Calculated properties

Na$_2$Cd$_3$(P$_2$O$_7$)$_2$ (P$\bar{1}$); r2SCAN meta-GGA; dE_g/dP 65.6 meV/GPa; calculated dE_g/d ln V -4.85 eV; calculated rate of change of the minimum vertical gap with the natural logarithm of volume -4.85 eV; bulk modulus −V(∂P/∂V) 73.9 GPa
LiMg$_3$(PO$_4$)(P$_2$O$_7$) (Pnma); r2SCAN meta-GGA; dE_g/dP 59.6 meV/GPa; calculated dE_g/d ln V -5.39 eV; calculated rate of change of the minimum vertical gap with the natural logarithm of volume -5.33 eV; bulk modulus −V(∂P/∂V) 90.5 GPa
CaZnO$_2$ (Pnma); r2SCAN meta-GGA; dE_g/dP -14.9 meV/GPa; calculated dE_g/d ln V 1.58 eV; calculated rate of change of the minimum vertical gap with the natural logarithm of volume 0.78 eV; bulk modulus −V(∂P/∂V) 106 GPa
tellurium dioxide (Pnma); r²SCAN+rVV10; dE_g/dP -15.3 meV/GPa; calculated dE_g/d ln V 0.54 eV; calculated rate of change of the minimum vertical gap with the natural logarithm of volume 0.26 eV; bulk modulus −V(∂P/∂V) 35.1 GPa; vs observed: TeO2 (tetragonal, P41212): bulk modulus = 44.92 GPa (293 K, adiabatic, Hill average from single-crystal constants, ultrasonic pulse)
CaWF$_6$ (R$\bar{3}$); r²SCAN+U; dE_g/dP 89.3 meV/GPa; calculated dE_g/d ln V -0.27 eV; calculated rate of change of the minimum vertical gap with the natural logarithm of volume -0.16 eV; normalized volume derivative of the magnetic moment, (V/M)(dM/dV) 0.00; bulk modulus −V(∂P/∂V) 3.0 GPa
(H$_5$O$_2$)(BF$_4$) (P2$_1$/c); r²SCAN+rVV10; dE_g/dP 49.3 meV/GPa; calculated dE_g/d ln V -1.01 eV; calculated rate of change of the minimum vertical gap with the natural logarithm of volume -1.19 eV; bulk modulus −V(∂P/∂V) 20.4 GPa
InCr$_5$Se$_8$ (Cm); r2SCAN meta-GGA; dE_g/dP -79.2 meV/GPa; calculated dE_g/d ln V 3.54 eV; calculated rate of change of the minimum vertical gap with the natural logarithm of volume 1.03 eV; normalized volume derivative of the magnetic moment, (V/M)(dM/dV) 0.39; bulk modulus −V(∂P/∂V) 44.7 GPa
LiGaSeS (Cc); r2SCAN meta-GGA; dE_g/dP 84.0 meV/GPa; calculated dE_g/d ln V -3.67 eV; calculated rate of change of the minimum vertical gap with the natural logarithm of volume -3.67 eV; bulk modulus −V(∂P/∂V) 43.7 GPa